Simulation summary

* Cs<sub>4</sub>KTiWO<sub>3</sub>F<sub>9</sub> [Pm]: r²SCAN B<sub>0</sub> 27 GPa